crystal & case & method & remark & result \\
\hline
the reaction Al(CH3CH(CH2)CH3)Br2* → Al(CH3CH(CH2)CH3)Br* + Br* on Al/Sc-terminated Al3Sc(111) & - & RPBE//rev-vdW-DF2 & - & activation energy from the adsorbed reactant 0.08 eV; E$_{a}$,app (from the gas-phase reactant) -0.67 eV \\
surface reaction CHCHO_ads → HCO_ads + CH_ads over Mo(321) & - & r2SCAN+rVV10//rev-vdW-DF2 & the same calculation in rev-vdW-DF2 missed its lab check & activation energy from the adsorbed reactant 0.98 eV \\
the reaction SiCl3CH3* → SiCl2CH3* + Cl* on Si-terminated PtSi(011) (axes b < a < c) & - & optB88-vdW//rev-vdW-DF2 & the same calculation in rev-vdW-DF2 missed its lab check & activation energy from the adsorbed reactant 0.73 eV; E$_{a}$,app (from the gas-phase reactant) 0.20 eV \\
the reaction Al(hfac)* → Al* + hfac* on Ru(0001) & hfac: hexafluoroacetylacetonate & optB88-vdW//rev-vdW-DF2 & the same calculation in rev-vdW-DF2 missed its lab check & activation energy from the adsorbed reactant 1.45 eV \\
elementary step CH$_{3}$CH$_{2}$CH$_{2}$* → CH$_{3}$CH$_{2}$CH* + H* on the Si-terminated (210) surface of TiSi (cell with b < c < a) & - & RPBE//rev-vdW-DF2 & the barrier may be too low, as DFT didn't follow the whole path & activation energy from the adsorbed reactant 0.73 eV \\
ring opening of adsorbed cyclo[CCCH(O)CHCH] to CCHCHCH(C)O* on Ir(211) & - & r2SCAN+rVV10//rev-vdW-DF2 & the same calculation in rev-vdW-DF2 missed its lab check & activation energy from the adsorbed reactant 0.86 eV \\
*SiI$_{2}$CH$_{3}$ → *CH$_{3}$ + *SiI$_{2}$ on the Si-terminated (112) facet of tetragonal-phase MoSi$_{2}$ & - & r2SCAN+rVV10//rev-vdW-DF2 & the same calculation in rev-vdW-DF2 missed its lab check; only an estimate, as no saddle converged & activation energy from the adsorbed reactant 1.13 eV \\
AlH(CH$_{3}$)$_{2}$Cl* fragmentation step giving AlH(CH$_{3}$)Cl* + CH$_{3}$* on a NiAl(110) slab with an Al/Ni mixed termination & - & r2SCAN+rVV10//rev-vdW-DF2 & the same calculation in rev-vdW-DF2 missed its lab check; an earlier saddle may be higher & activation energy from the adsorbed reactant 0.26 eV \\
the reaction AlH2F* → AlHF* + H* on Rh(111) & - & rev-vdW-DF2 & this method missed its lab check; a bond is so stretched that an adsorbate may be little more than its pieces & activation energy from the adsorbed reactant 0.03 eV \\
the reaction CH3CH* → CH2CH* + H* on Ni(111) & - & rev-vdW-DF2 & this method missed its lab check & activation energy from the adsorbed reactant 0.54 eV \\
the reaction SiH* → H* + Si* on Cu(111) & - & rev-vdW-DF2 & this method missed its lab check & activation energy from the adsorbed reactant 0.45 eV \\
MoO$_{2}$(NH$_{2}$)Br$_{2}$(ad) → MoO$_{2}$(NH$_{2}$)Br(ad) + Br(ad) on β-Mo$_{2}$N(001) (Mo/N-terminated) & - & r2SCAN+rVV10//rev-vdW-DF2 & the same calculation in rev-vdW-DF2 missed its lab check & activation energy from the adsorbed reactant 0.12 eV \\
CH$_{3}$NH$_{2}$* ⟶ CH$_{3}$NH* + H* dissociation on the mixed Ru/Si-terminated (110) facet of RuSi (CsCl type) & - & rev-vdW-DF2 & this method missed its lab check & activation energy from the adsorbed reactant 1.31 eV; E$_{a}$,app (from the gas-phase reactant) 0.14 eV \\
loss of one I atom from adsorbed Al(C$_{2}$H$_{5}$)$_{2}$I to the surface, forming Al(C$_{2}$H$_{5}$)$_{2}$* and I*, on Al-terminated Al$_{3}$Ta(110) & - & rev-vdW-DF2 & this method missed its lab check; the top lies below the separated reactants or products & activation energy from the adsorbed reactant 0.28 eV; E$_{a}$,app (from the gas-phase reactant) -1.52 eV \\
the reaction Ti(NH2)* → Ti(NH)* + H* on N/Ti-terminated TiN(100) & - & optB88-vdW//rev-vdW-DF2 & the same calculation in rev-vdW-DF2 missed its lab check; the barrier may be too low, as DFT didn't follow the whole path & activation energy from the adsorbed reactant 0.86 eV \\
CH$_{2}$NH* dissociation to CH$_{2}$N* + H* on the NiSi(111) surface exposing both Ni and Si & - & rev-vdW-DF2 & this method missed its lab check & activation energy from the adsorbed reactant 1.49 eV; E$_{a}$,app (from the gas-phase reactant) -0.95 eV \\
the reaction Hf(NH)Cl4* → HfCl4* + NH* on Hf/N-terminated HfN(100) & - & rev-vdW-DF2 & this method missed its lab check; the program warned about an electronic state; the barrier may be too low, as DFT didn't follow the whole path & activation energy from the adsorbed reactant 2.00 eV \\
the reaction P2* → 2 P* on Ni-terminated δ-Ni2Si(100) (axes b < a < c) & - & r2SCAN+rVV10//rev-vdW-DF2 & the same calculation in rev-vdW-DF2 missed its lab check; the saddle has no imaginary mode on a rigid slab; the barrier may be too low, as DFT didn't follow the whole path & activation energy from the adsorbed reactant 0.26 eV \\
the reaction CH3NH2* → CH2NH2* + H* on Si-terminated tetragonal WSi2(112) & - & optB88-vdW//rev-vdW-DF2 & the same calculation in rev-vdW-DF2 missed its lab check & activation energy from the adsorbed reactant 1.63 eV; E$_{a}$,app (from the gas-phase reactant) 0.36 eV \\
Mo(CO)* → Mo* + CO* on the Si-terminated (110) surface of Mo$_{3}$Si & - & optB88-vdW//rev-vdW-DF2 & the same calculation in rev-vdW-DF2 missed its lab check; an earlier saddle may be higher & activation energy from the adsorbed reactant 0.40 eV \\
AlH$_{3}$Br(a) → AlH$_{3}$(a) + Br(a) on the W(110) facet & - & r2SCAN+rVV10//rev-vdW-DF2 & the same calculation in rev-vdW-DF2 missed its lab check & activation energy from the adsorbed reactant 0.58 eV \\
splitting of surface-bound SiH$_{3}$OC(CH$_{3}$)(CHC(CH$_{3}$)(O)) into surface-bound acac and SiH$_{3}$ fragments on the RhSi(011) slab terminated by silicon (structure type MnP, cell edges b < a < c) & acac: acetylacetonate & RPBE//rev-vdW-DF2 & a lower, chelated state may have been missed; DFT didn't follow the whole path & activation energy from the adsorbed reactant 0.87 eV \\
reaction AlH(N(CH3)2)2* → Al(N(CH3)2)2* + H* on Al-terminated γ-TiAl(110) & - & r2SCAN+rVV10//rev-vdW-DF2 & the same calculation in rev-vdW-DF2 missed its lab check; the slab's lower magnetic state isn't used & activation energy from the adsorbed reactant 0.29 eV; E$_{a}$,app (from the gas-phase reactant) -2.86 eV \\
CH$_{3}$N(CH)CHCN(CH$_{3}$)CH$_{3}$(a) → CH$_{3}$N(CH)CHCN(CH$_{2}$)CH$_{3}$(a) + H(a) on the Co(0001) facet & - & optB88-vdW//rev-vdW-DF2 & the same calculation in rev-vdW-DF2 missed its lab check & activation energy from the adsorbed reactant 0.91 eV \\